First-principles data

When YPd2In in P63/mmc, #194 is calculated with r²SCAN, the electrons per atom (filled shells, In 5p) is 2.1 and the band centre from the Fermi level (filled shells, In 5p) is -2.78 eV.
When In3Ga4Ge2 in P-62m, #189 is calculated with r²SCAN, the states at the Fermi level is 0.32 per eV per atom.
We ran r²SCAN on Zr2Mo3Co in P63/mmc and found that its net moment is 0.0 μB/atom.
We ran r2SCAN+rVV10 on H2PoCl6 in C2/c, #15 and found that its nearest neighbours (H–Cl) is 1.29 Å and its nearest neighbours (Po–Cl) is 2.45 Å.
We ran r2SCAN+U+rVV10 shifted to the HSE06 gap on MnSeO4·5H2O in P-1, #2 and found that its refractive index at 589 nm (at 37° from c) is 1.58, its refractive index at 589 nm (at 52° from b) is 1.59 and its refractive index at 589 nm (at 52° from a) is 1.60.
We ran r2SCAN+rVV10 shifted to the HSE06 gap on Tl6SCl4 in P4/mnc, #128 and found that its refractive index at long wavelengths is 2.51, its electronic permittivity is 6.30, its refractive index at 589 nm is 2.79, its birefringence at long wavelengths is 0.122, its birefringence at 589 nm is 0.318 and its onset of direct absorption at 1 per μm is 2.32 eV.
We ran r²SCAN on La7S in Cmcm and found that its resistivity times mean free path along worst axis is 34.6 ×10⁻¹⁶ Ω m² and its spin polarisation of current is 5 %.
We ran r²SCAN on Ag6AuZn5 in Immm and found that its electrons per atom (filled shells, Ag 4d) is 9.9, its band centre from the Fermi level (filled shells, Ag 4d) is -5.31 eV, its electrons per atom (filled shells, Au 5d) is 9.8, its band centre from the Fermi level (filled shells, Au 5d) is -4.67 eV, its electrons per atom (filled shells, Zn 3d) is 10 and its band centre from the Fermi level (filled shells, Zn 3d) is -7.82 eV.